Computed values

compound	space group	case	method	result
Pd4InSb12	Im-3	Mössbauer signal from 121Sb nuclei	r2SCAN+rVV10	Sb isomer shift relative to InSb -1.90 mm/s; Sb quadrupole coupling constant 3.35 mm/s; EFG tensor eigenvalue Vzz for Sb -7.63 ×10²¹ V/m²; Sb-site field-gradient asymmetry parameter 0.79
Ag2FeSbO6	P21/c	Mössbauer signal from 121Sb nuclei	DFT (r2SCAN)	Sb isomer shift relative to InSb 7.51 mm/s; Sb quadrupole coupling constant -3.21 mm/s; EFG tensor eigenvalue Vzz for Sb 7.32 ×10²¹ V/m²; Sb-site field-gradient asymmetry parameter 0.57
La4BiSbN	Cmcm	Mössbauer signal from 121Sb nuclei	r2SCAN+rVV10	Sb isomer shift relative to InSb 1.46 mm/s; Sb quadrupole coupling constant -2.29 mm/s; EFG tensor eigenvalue Vzz for Sb 5.23 ×10²¹ V/m²; Sb-site field-gradient asymmetry parameter 0.48
AuInSb	P3m1	Mössbauer signal from 121Sb nuclei	r2SCAN+rVV10	Sb isomer shift relative to InSb -1.81 mm/s; Sb quadrupole coupling constant -0.15 mm/s